Simulation summary

With r2SCAN meta-GGA, we obtain for YFe4In (F-43m) an ε′(633 nm) of 2.7 and an imaginary part of the dielectric function at 633 nm of 23.
With r2SCAN meta-GGA, we obtain for Y₄MgAuZn₂ (R3̄m, No. 166) a principal component of the electric field gradient at the magnesium site of -0.51 ×10²¹ V/m², a Mg quadrupolar asymmetry parameter ηQ of 0.00, a Mg quadrupolar coupling constant CQ (absolute value) of 2.45 MHz, a position of the highest-frequency peak in the magnesium NQR spectrum of 0.736 MHz, a principal component of the electric field gradient at the zinc site of 1.31 ×10²¹ V/m² and a Zn quadrupolar asymmetry parameter ηQ of 0.00.
Calculations on BiCoRuO₆ (P312, No. 149) with r²SCAN+U yield a C11 of 282 GPa, a C12 of 116 GPa, a C13 of 86.7 GPa, a C33 of 147 GPa, a C44 of 81.0 GPa and a C15 of 16.8 GPa.
With r2SCAN meta-GGA, we obtain for Au4Sn3Bi (Cmmm) an unscreened Drude plasma energy of 8.61 eV, a lowest bare plasma energy over all polarisations of 8.47 eV, a lowest-energy plasmon of 10.01 eV, a Q_LSP (−ε′/ε″) at 633 nm of 1.2, a solar absorptance of an opaque sample of 14 % and a luminous transmittance of a 10 nm thick film of 15 %.